{"compound": "bare Rh(111) surface", "system": "Cl atom (bonded to Si, and to Rh of the surface; one of 2 alike) of intact adsorbed SiMeCl3, at a coverage of 1.01/nm²", "method": "RPBE ΔSCF on r²SCAN+rVV10 geometries", "remark": "its lab check passed, but had no case like this; at best metastable, as a reacted form is lower", "EB(Cl 2p3/2) (EF = 0, calibrated to one experimental line) [eV]": 200.15}
{"compound": "4H-SiC slab with a bare (112̄0) face", "system": "Cl atom (bonded to Hf; Cl-Hf 2.32 Å) of intact adsorbed HfCl4, at a coverage of 0.93/nm²", "method": "PBEsol ΔSCF on r²SCAN+rVV10 geometries", "remark": "its lab check passed, but had no case like this", "Cl 2p3/2 binding energy (referenced to the vacuum level of the adsorbate-free surface, calibrated to one measured line) [eV]": 204.76}
{"compound": "bare Co(0001) surface", "system": "Cl atom (bonded to B, and to Co of the surface; one of 3 alike) of intact adsorbed BCl3, at a coverage of 1.19/nm²", "method": "RPBE ΔSCF on r²SCAN+rVV10 geometries", "remark": "its lab check passed, but had no case like this; at best metastable, as a reacted form is lower", "EB(Cl 2p3/2) (EF = 0, calibrated to one experimental line) [eV]": 199.17}
{"compound": "Ir(111) with one fcc-bound O atom per four top-layer Ir atoms (2×2 periodicity)", "system": "Cl atom (bonded to 3 Ir of the surface) of reacted MoOCl4 (split into Cl3MoO (on Ir and O) and Cl (on Ir)), at a coverage of 0.98/nm²", "method": "RPBE ΔSCF on r²SCAN+rVV10 geometries", "remark": "its lab check passed, but had no case like this; other products may be lower", "EB(Cl 2p3/2) (EF = 0, calibrated to one experimental line) [eV]": 198.61}
{"compound": "Cl/Si(100)-(2×1) (1 ML, one Cl per dimer atom)", "system": "surface Cl atom (bonded to C of the adsorbate; 2.0 Å above the adsorbate-free surface's top heavy atom) beside reacted C2H2 (turned into C2H2Cl (with Cl from the slab, on Si)), at a coverage of 0.85/nm²", "method": "r²SCAN ΔSCF on r²SCAN+rVV10 geometries", "remark": "other products may be lower", "Cl 2p3/2 binding energy (referenced to the vacuum level of the adsorbate-free surface, calibrated to one measured line) [eV]": 205.18}
{"compound": "clean (11̄02) face of Al₂O₃ in the alpha phase", "system": "Cl atom (bonded to Si, and to Al of the surface) of intact adsorbed SiMe3Cl, at a coverage of 0.82/nm²", "method": "r²SCAN ΔSCF on r²SCAN+rVV10 geometries", "remark": "its lab check passed, but had no case like this; at best metastable, as a reacted form is lower", "Cl 2p3/2 binding energy (referenced to the vacuum level of the adsorbate-free surface, calibrated to one measured line) [eV]": 205.55}
{"compound": "pristine GaN(101̄0)", "system": "Cl atom (in CH3AlCl; bonded to Al, and to Ga of the surface) of reacted AlMe2Cl (split into CH3AlCl (on Ga and N) and CH3 (on Ga)), at a coverage of 1.01/nm²", "method": "r²SCAN ΔSCF on r²SCAN+rVV10 geometries", "remark": "its lab check passed, but had no case like this; other products may be lower", "Cl 2p3/2 binding energy (referenced to the vacuum level of the adsorbate-free surface, calibrated to one measured line) [eV]": 204.48}
{"compound": "pristine Cu₂O(111)", "system": "Cl atom (in C3H7Cl2Si; bonded to Si, and to Cu of the surface) of reacted Si(nPr)Cl3 (split into C3H7Cl2Si (on Cu and O) and Cl (on Cu)), at a coverage of 0.81/nm²", "method": "HSE06 ΔSCF on r²SCAN+rVV10 geometries", "remark": "its lab check passed, but had no case like this; another termination may be more stable; the surface is metastable, as it has a lower form; includes a rearrangement of the slab; other products may be lower", "Cl 2p3/2 binding energy (referenced to the vacuum level of the adsorbate-free surface, calibrated to one measured line) [eV]": 205.64}
{"compound": "Ru(0001), with a quarter layer of O in hcp hollows (2×2)", "system": "Cl atom (bonded to Nb; one of 2 alike) of intact adsorbed NbCl5, coverage 0.99 per nm²", "method": "RPBE ΔSCF on r²SCAN+rVV10 geometries", "remark": "its lab check passed, but had no case like this", "EB(Cl 2p3/2) (EF = 0, calibrated to one experimental line) [eV]": 197.62}
{"compound": "wurtzite ZnO(101̄0) fluorinated to 11.9 F/nm²", "system": "Cl atom (in Cl3Ti; bonded to Ti, and to 2 Zn of the surface) of reacted TiCl4 (split into Cl3Ti (on F, O and Zn) and Cl (on Zn)), at a coverage of 0.75/nm²", "method": "r²SCAN ΔSCF on r²SCAN+rVV10 geometries", "remark": "its lab check passed, but had no case like this; the surface is metastable, as it has a lower form; other products may be lower", "Cl 2p3/2 binding energy (referenced to the vacuum level of the adsorbate-free surface, calibrated to one measured line) [eV]": 206.01}
{"compound": "bare Ta(110) surface", "system": "Cl atom (bonded to 3 Ta of the surface; one of 3 alike) of reacted SiCl4 (split into ClSi (on Ta) and 3 × Cl (on Ta)), at a coverage of 0.81/nm²", "method": "PBEsol ΔSCF on r²SCAN+rVV10 geometries", "remark": "its lab check passed, but had no case like this; other products may be lower", "EB(Cl 2p3/2) (EF = 0, calibrated to one experimental line) [eV]": 199.69}
{"compound": "bare TiN(100)", "system": "Cl atom (in CH3AlCl; bonded to Al, and to Ti of the surface) of the adsorbed product of the step AlMe2Cl → AlMeCl* + Me*, coverage 0.86 per nm²", "method": "PBEsol ΔSCF on r²SCAN+rVV10 geometries", "remark": "its lab check passed, but had no case like this; the program warned about the relaxation's electronic state; the product may have lower forms", "EB(Cl 2p3/2) (EF = 0, calibrated to one experimental line) [eV]": 199.54}
{"compound": "OH-terminated amorphous HfO₂ (6.7 OH nm⁻²)", "system": "Cl atom (bonded to Ge, and to Hf of the surface) of intact adsorbed GeCl4, at a coverage of 0.84/nm²", "method": "PBEsol ΔSCF on r²SCAN+rVV10 geometries", "remark": "its lab check passed, but had no case like this; one small patch, and a learned potential made the glass; at best metastable, as a reacted form is lower", "Cl 2p3/2 binding energy (referenced to the vacuum level of the adsorbate-free surface, calibrated to one measured line) [eV]": 203.09}
{"compound": "bare W(110) surface", "system": "Cl atom (in ClTi; bonded to Ti, and to W of the surface) of the adsorbed product of the step TiCl2* → TiCl* + Cl* (earlier: TiCl4 dissociates at its bond to Cl, then the fragment gives Cl to the face), at a coverage of 0.88/nm²", "method": "PBEsol ΔSCF on r²SCAN+rVV10 geometries", "remark": "its lab check passed, but had no case like this; the product may have lower forms", "EB(Cl 2p3/2) (EF = 0, calibrated to one experimental line) [eV]": 199.01}
{"compound": "TaN(100) (cubic, clean, distorted)", "system": "Cl atom (bonded to W, and to Ta of the surface; Cl-W 2.51 Å, Cl-surface Ta 2.46 Å; one of 2 alike) of intact adsorbed WCl5, at a coverage of 0.65/nm²", "method": "RPBE ΔSCF on r²SCAN+rVV10 geometries", "remark": "its lab check passed, but had no case like this; the thin slab distorts; the surface is metastable, as it has a lower form; the slab is probably too thin, so it may be 0.4 eV off", "EB(Cl 2p3/2) (EF = 0, calibrated to one experimental line) [eV]": 199.26}
{"compound": "pristine AlN(101̄0)", "system": "Cl atom (bonded to Si; one of 2 alike) of intact adsorbed SiHCl3, at a coverage of 1.08/nm²", "method": "PBEsol ΔSCF on r²SCAN+rVV10 geometries", "remark": "its lab check passed, but had no case like this; partly dissociated, with a bond stretched by over 18%; at best metastable, as a reacted form is lower", "Cl 2p3/2 binding energy (referenced to the vacuum level of the adsorbate-free surface, calibrated to one measured line) [eV]": 204.79}
{"compound": "non-crystalline HfO₂ on top of a single WSe₂ monolayer", "system": "added Cl atom (bonded to 2 Hf at 2.47 to 2.64 Å with an angle of 92°; 0.9 Å into the amorphous HfO2 from the interface) at an O dangling bond (backed by two Hf) with Cl in place of the O (charge 0; 0.9 Å into the amorphous HfO2 from the interface) in a stack", "method": "HSE06 ΔSCF on HSE06+D3(BJ) geometries", "remark": "atoms' shifts narrowly missed their lab check; one small model of the interface", "Cl 2p3/2 core binding energy relative to EV of monolayer WSe₂, with one-line calibration to experiment [eV]": 198.04}
{"compound": "pristine (010) facet of Pnma NiSi (smallest lattice constant b)", "system": "Cl atom (in Cl4W; bonded to W) of reacted WCl5 (split into Cl4W (on Ni and Si) and Cl (on Si)), at a coverage of 0.89/nm²", "method": "PBEsol ΔSCF on r²SCAN+rVV10 geometries", "remark": "its lab check passed, but had no case like this; the thin slab distorts; the surface is metastable, as it has a lower form; other products may be lower; a charge-transfer final state, so the main line may lie higher", "EB(Cl 2p3/2) (EF = 0, calibrated to one experimental line) [eV]": 198.47}
{"compound": "Si0.5Ge0.5(100)-(2×1), with one Cl on each dimer atom", "system": "surface Cl atom (bonded to Si of the adsorbate; 3.6 Å above the adsorbate-free surface's top heavy atom) beside reacted Si2H6 (split into ClH3Si (with Cl from the slab, with no bond to the surface) and SiH3 (on Ge)), coverage 0.82 per nm²", "method": "HSE06 ΔSCF on r²SCAN+rVV10 geometries", "remark": "its lab check passed, but had no case like this; one random arrangement of the alloy; other products may be lower", "Cl 2p3/2 binding energy (referenced to the vacuum level of the adsorbate-free surface, calibrated to one measured line) [eV]": 205.21}
{"compound": "clean β-Si₃N₄(101̄0) slab", "system": "Cl atom (in Cl2Zr; bonded to Zr) of reacted ZrCl4 (split into Cl2Zr (on N and Si) and 2 × Cl (on Si)), at a coverage of 0.76/nm²", "method": "r²SCAN ΔSCF on r²SCAN+rVV10 geometries", "remark": "its lab check passed, but had no case like this; other products may be lower", "Cl 2p3/2 binding energy (referenced to the vacuum level of the adsorbate-free surface, calibrated to one measured line) [eV]": 205.01}
{"compound": "hydroxyl-terminated beta-Ga₂O₃ (010) surface carrying 5.8 OH/nm² at terminal sites and 5.8 OH/nm² at bridging sites", "system": "Cl atom (in Cl3Ti; bonded to Ti; one of 2 alike) of the adsorbed product of the step O-H* + TiCl4 → O-TiCl3* + HCl, at a coverage of 0.73/nm²", "method": "PBEsol ΔSCF on r²SCAN+rVV10 geometries", "remark": "its lab check passed, but had no case like this; the product may have lower forms", "Cl 2p3/2 binding energy (referenced to the vacuum level of the adsorbate-free surface, calibrated to one measured line) [eV]": 203.54}
{"compound": "fluorinated bixbyite Y2O3(111), with 3.1 bridging F per nm²", "system": "Cl atom (in ClMoO2; bonded to Mo) of reacted MoO2Cl2 (split into ClMoO2 (on O and Y) and Cl (on Y)), coverage 0.52 per nm²", "method": "PBEsol ΔSCF on r²SCAN+rVV10 geometries", "remark": "its lab check passed, but had no case like this; other products may be lower", "Cl 2p3/2 binding energy (referenced to the vacuum level of the adsorbate-free surface, calibrated to one measured line) [eV]": 204.81}
{"compound": "OH-terminated amorphous InGaZnO₄ (6.9 OH nm⁻²)", "system": "Cl atom (in ClH2OSi; bonded to Si; accepting an H bond from O) of the adsorbed product of the step O-SiHCl2* + H2O → O-SiHCl(OH)* + HCl (earlier: SiHCl3 binds at O-H and loses Cl as HCl), at a coverage of 0.86/nm²", "method": "HSE06 ΔSCF on r²SCAN+rVV10 geometries", "remark": "its lab check passed, but had no case like this; one small patch, and a learned potential made the glass; the surface is metastable, as it has a lower form; the product may have lower forms", "Cl 2p3/2 binding energy (referenced to the vacuum level of the adsorbate-free surface, calibrated to one measured line) [eV]": 204.45}
{"compound": "α-cristobalite SiO₂(101) surface with 4.9 single silanol groups per nm²", "system": "Cl atom (in C6H18ClSb2Si2; bonded to Sb) of the adsorbed product of the step O-SbCl2* + Sb(SiMe3)3 → O-SbCl(Sb(SiMe3)2)* + SiMe3Cl (earlier: SbCl3 binds at O-H and loses Cl as HCl), at a coverage of 0.61/nm²", "method": "PBEsol ΔSCF on r²SCAN+rVV10 geometries", "remark": "its lab check passed, but had no case like this; the product may have lower forms; less sure, as electrons probably drifted into a level that the hole pulls down", "Cl 2p3/2 binding energy (referenced to the vacuum level of the adsorbate-free surface, calibrated to one measured line) [eV]": 204.37}
{"compound": "bare Cu(111) surface", "system": "Cl atom (in ClO2W; bonded to W) of reacted WO2Cl2 (split into ClO2W (on Cu) and Cl (on Cu)), at a coverage of 1.14/nm²", "method": "PBEsol ΔSCF on r²SCAN+rVV10 geometries", "remark": "its lab check passed, but had no case like this; other products may be lower", "EB(Cl 2p3/2) (EF = 0, calibrated to one experimental line) [eV]": 199.00}
{"compound": "p(2×2) asymmetric-dimer reconstruction of clean Ge(100)", "system": "Cl atom (bonded to Si; Cl-Si 2.04 Å; one of 4 alike) of intact adsorbed Si2Cl6, at a coverage of 0.78/nm²", "method": "HSE06 ΔSCF on r²SCAN+rVV10 geometries", "remark": "its lab check passed, but had no case like this; at best metastable, as a reacted form is lower", "Cl 2p3/2 binding energy (referenced to the vacuum level of the adsorbate-free surface, calibrated to one measured line) [eV]": 204.22}
{"compound": "pristine NiAl(110)", "system": "Cl atom (bonded to W, and to Ni of the surface) of intact adsorbed WCl6, at a coverage of 1.08/nm²", "method": "r²SCAN ΔSCF on r²SCAN+rVV10 geometries", "remark": "its lab check passed, but had no case like this; partly dissociated, with a bond stretched by over 18%; may be in another magnetic state; at best metastable, as a reacted form is lower", "EB(Cl 2p3/2) (EF = 0, calibrated to one experimental line) [eV]": 198.82}
{"compound": "pristine InAs(110)", "system": "Cl atom (bonded to In of the surface) of the adsorbed product of the step TiCl4 → TiCl3* + Cl*, at a coverage of 0.64/nm²", "method": "r²SCAN ΔSCF on r²SCAN+rVV10 geometries", "remark": "its lab check passed, but had no case like this; the product may have lower forms", "Cl 2p3/2 binding energy (referenced to the vacuum level of the adsorbate-free surface, calibrated to one measured line) [eV]": 202.38}
{"compound": "bare TiO₂ anatase (101) surface", "system": "Cl atom (bonded to Cl, and to Ti of the surface) of intact adsorbed Cl2, at a coverage of 0.86/nm²", "method": "r²SCAN ΔSCF on r²SCAN+rVV10 geometries", "remark": "its lab check passed, but had no case like this; less sure, as electrons probably drifted into a level that the hole pulls down", "Cl 2p3/2 binding energy (referenced to the vacuum level of the adsorbate-free surface, calibrated to one measured line) [eV]": 206.70}
{"compound": "amorphous Al2O3 between Mo(110) electrodes with 6.2 more O per nm²", "system": "added Cl atom (bonded to 2 Al at 2.22 to 2.49 Å and 1 Mo at 2.48 Å; 2.2 Å into the amorphous Al2O3 from the electrode's outer plane) at interstitial Cl (2.2 Å into the amorphous Al2O3 from the electrode's outer plane) in a stack", "method": "r²SCAN ΔSCF", "remark": "atoms' shifts narrowly missed their lab check; one small model of the interface; the stack has a lower, rebuilt form; includes a wider rearrangement of the stack; the oxide's binding energies are probably too high", "Cl 2p3/2 core-electron binding energy (CEBE) from the Fermi level, with one-line calibration to experiment [eV]": 199.84}
{"compound": "pristine GaAs(110)", "system": "Cl atom (bonded to Ta; one of 5 alike) of intact adsorbed TaCl5, at a coverage of 0.74/nm²", "method": "r²SCAN ΔSCF on r²SCAN+rVV10 geometries", "remark": "its lab check passed, but had no case like this; less sure, as electrons probably drifted into a level that the hole pulls down", "Cl 2p3/2 binding energy (referenced to the vacuum level of the adsorbate-free surface, calibrated to one measured line) [eV]": 204.00}
{"compound": "bare Ag(111) surface", "system": "Cl atom (in Cl3Ti; bonded to Ti; one of 3 alike) of the adsorbed product of the step TiCl4 → TiCl3* + Cl*, at a coverage of 0.87/nm²", "method": "RPBE ΔSCF on r²SCAN+rVV10 geometries", "remark": "its lab check passed, but had no case like this; the product may have lower forms", "EB(Cl 2p3/2) (EF = 0, calibrated to one experimental line) [eV]": 198.78}